Simulation summary

When ordered NaMg0.5Zn0.5P (space group #72) is calculated with r2SCAN+rVV10, the theoretical bandgap energy is 1.84 eV. We ran r2SCAN on Ti2Ge2SbTe (space group #99) and found that its theoretical bandgap energy is 0.00 eV. When Pd9Y3B2 (space group #123) is calculated with r2SCAN, the volume per atom is 16.1 A^3/atom. When RbN3 (space group #12) is calculated with HSE06, the theoretical bandgap energy is 5.42 eV. When AlTlSe2 (space group #140) is calculated with r2SCAN+rVV10, the electron effective mass m* is 0.29 m_0. When As2Te3 (C2/m) is measured, the electron mass is 0.36 m_e (300 K). When As2Te3 (monoclinic, P21/c) is measured, the hole mass is 0.5 m_e (density-of-states). When As2Te3 (space group P-3m1) is calculated with r2SCAN, the effective electron mass mn* in the direction of lowest mass is 0.09 m_0, the electron effective mass in the heaviest direction is 0.16 m_0, the conduction-band density of states effective mass is 0.53 m_0, the CB to CB+1 separation ΔE at the CBM k-point is 0.57 eV, the smallest vertical gap to the next band up among states near the conduction band edge is 0.39 eV and the lowest hole effective mass in any crystal direction is 0.19 m_0. We ran at 1064 nm, r2SCAN carried to HSE06's gap by Miller's rule on PbCO3 (space group #160) (wavelength: 1064) and found that its maximum phase-matched d_eff at 1064 nm is 5.98 pm/V, its nonlinear optical figure of merit d²/n³ for phase matching at 1064 nm is 4.362 pm²/V², its powder d_eff (λ = 1064 nm) is 4.49 pm/V and its maximum SHG coefficient d for parallel pump and harmonic polarizations at 1064 nm is 6.55 pm/V. We ran PBEsol on SrPtAs (space group I41md) and found that its Allen–Dynes logarithmic average frequency is 11.2 meV, its intrinsic London penetration depth is 67 nm, its coherence length ξ of the defect-free superconductor is 1031 nm and its electron–phonon coupling constant times mean square phonon energy is 84 meV².